{"compound": "amorphous In-Ga-Zn oxide (In:Ga:Zn = 1:2:1)", "system": "O atom (bonded to 3 Ga at 1.85 to 2.01 Å), defect-free, quenched sample 3", "method": "DFT (r2SCAN)", "remark": "such values missed their lab check; a learned potential made the glass", "quadrupole coupling C_Q of ¹⁷O [MHz]": 5.41, "field-gradient asymmetry η": 0.64}
{"compound": "amorphous mixed oxide of indium, gallium and zinc in the atomic proportions 1:3:2", "system": "O atom (bonded to 2 Ga and 2 Zn; 2.75 Å from the defect) at an O vacancy (charge +2; the missing O was bonded to 1 In and 2 Ga; nearest metals Ga at 2.3 Å, In at 2.3 Å, Ga at 2.8 Å, Ga at 3.2 Å and Ga at 3.2 Å)", "method": "DFT (r2SCAN)", "remark": "such values missed their lab check; a learned potential made the glass", "quadrupole coupling C_Q of ¹⁷O [MHz]": -2.46, "field-gradient asymmetry η": 0.57}
{"compound": "amorphous InGaZnO4", "system": "O atom (bonded to 1 In and 3 Zn; 3.18 Å from the defect) at interstitial H (charge +1; as a hydroxyl; nearest metals Ga at 2.5 Å, Zn at 2.5 Å, Zn at 2.7 Å, Ga at 2.8 Å and Ga at 3.0 Å)", "method": "HSE06 on r2SCAN geometries", "remark": "such values missed their lab check; a learned potential made the glass; includes a lasting rearrangement of the glass", "quadrupole coupling C_Q of ¹⁷O [MHz]": -1.45}
{"compound": "amorphous In-Ga-Zn oxide (In:Ga:Zn = 1:4:1)", "system": "O atom (bonded to 2 In and 1 Ga; 2.94 Å from the defect) at interstitial H (charge -1; as H on metal; nearest metals In at 1.9 Å, In at 2.0 Å, Zn at 2.8 Å, In at 2.9 Å and Ga at 3.2 Å)", "method": "HSE06 on r2SCAN geometries", "remark": "such values missed their lab check; a learned potential made the glass; usually not the lowest form at this charge", "quadrupole coupling C_Q of ¹⁷O [MHz]": 5.20}
{"compound": "non-crystalline In-Zn oxide of metal composition In:Zn = 1:3", "system": "O atom (bonded to 1 In and 3 Zn; 2.51 Å from the defect) at an O vacancy holding one H (charge -1; as H on metal; the missing O was bonded to 1 In and 3 Zn; nearest metals In at 1.4 Å, Zn at 1.8 Å, Zn at 2.1 Å, Zn at 2.7 Å and Zn at 3.3 Å)", "method": "LAK on r2SCAN geometries", "remark": "such values missed their lab check; a learned potential made the glass; it may ionize in a larger cell; metals trap two of the electrons, and in HSE06 such forms are almost never as stable as charge +1", "quadrupole coupling C_Q of ¹⁷O [MHz]": -1.21}
{"compound": "amorphous mixed oxide of indium, gallium and zinc in the atomic proportions 1:1:2", "system": "O atom (bonded to 3 In and 1 Zn; to 2 In and 2 Zn without the defect; 3.59 Å from the defect) at an O vacancy (charge +2; the missing O was bonded to 3 In and 1 Zn; nearest metals In at 2.1 Å, In at 2.2 Å, Zn at 2.4 Å, In at 2.8 Å and Zn at 3.5 Å)", "method": "HSE06 on r2SCAN geometries", "remark": "such values missed their lab check; a learned potential made the glass; includes a lasting rearrangement of the glass", "quadrupole coupling C_Q of ¹⁷O [MHz]": 2.25}
{"compound": "amorphous mixed oxide of indium, gallium and zinc in the atomic proportions 3:1:1", "system": "O atom (bonded to 2 In and 1 Ga; to 2 In and 2 Ga without the defect; 3.73 Å from the defect) at interstitial H (charge -1; as a hydroxyl; nearest metals Ga at 2.4 Å, Zn at 2.7 Å, Ga at 2.8 Å, Zn at 2.8 Å and Zn at 3.0 Å)", "method": "LAK on r2SCAN geometries", "remark": "such values missed their lab check; a learned potential made the glass; it may ionize in a larger cell; metals trap two of the electrons, and in HSE06 such forms are almost never as stable as charge +1; includes a lasting rearrangement of the glass", "quadrupole coupling C_Q of ¹⁷O [MHz]": 3.26}
{"compound": "non-crystalline In-Zn oxide of metal composition In:Zn = 1:5", "system": "O atom (bonded to 3 Zn; 3.93 Å from the defect) at interstitial H (charge -1; as H on metal; nearest metals Zn at 1.7 Å, Zn at 1.7 Å, In at 2.7 Å, In at 3.0 Å and Zn at 3.0 Å)", "method": "DFT (r2SCAN)", "remark": "such values missed their lab check; a learned potential made the glass; usually not the lowest form at this charge", "quadrupole coupling C_Q of ¹⁷O [MHz]": 3.04, "field-gradient asymmetry η": 0.34}
{"compound": "amorphous In-Ga-Zn oxide (In:Ga:Zn = 4:2:3)", "system": "O atom (bonded to 2 In and 1 Ga; 3.00 Å from the defect) at an O vacancy (charge 0; the missing O was bonded to 1 In and 2 Ga; nearest metals Ga at 1.5 Å, In at 1.7 Å, Ga at 2.9 Å, In at 3.0 Å and Zn at 3.2 Å)", "method": "HSE06 on r2SCAN geometries", "remark": "such values missed their lab check; a learned potential made the glass", "quadrupole coupling C_Q of ¹⁷O [MHz]": 5.46}
{"compound": "amorphous In-Ga-Zn oxide (In:Ga:Zn = 2:1:2)", "system": "O atom (bonded to 3 In and 1 Zn; 3.09 Å from the defect) at an O vacancy (charge +2; the missing O was bonded to 3 In; nearest metals In at 2.5 Å, In at 2.5 Å, In at 2.5 Å, In at 3.3 Å and Zn at 3.4 Å)", "method": "HSE06 on r2SCAN geometries", "remark": "such values missed their lab check; a learned potential made the glass; includes a lasting rearrangement of the glass", "quadrupole coupling C_Q of ¹⁷O [MHz]": 2.28}
{"compound": "amorphous mixed oxide of indium, gallium and zinc in the atomic proportions 3:1:2", "system": "O atom (bonded to 2 In and 1 Zn; to 3 In and 1 Zn without the defect; 2.61 Å from the defect) at an O vacancy holding two H (charge 0; as two H on metals; the missing O was bonded to 2 In and 1 Ga; nearest metals Ga at 1.8 Å, In at 2.1 Å, In at 2.4 Å, Ga at 3.4 Å and Zn at 3.5 Å)", "method": "LAK on r2SCAN geometries", "remark": "such values missed their lab check; a learned potential made the glass", "quadrupole coupling C_Q of ¹⁷O [MHz]": 4.48}
{"compound": "amorphous Ga-Zn oxide (Ga:Zn = 1:2)", "system": "O atom (bonded to 4 Zn; 3.05 Å from the defect) at an O vacancy (charge 0; the missing O was bonded to 4 Zn; nearest metals Zn at 1.5 Å, Zn at 1.5 Å, Zn at 1.8 Å, Ga at 2.9 Å and Zn at 3.0 Å)", "method": "DFT (r2SCAN)", "remark": "such values missed their lab check; a learned potential made the glass", "quadrupole coupling C_Q of ¹⁷O [MHz]": -2.86, "field-gradient asymmetry η": 0.28}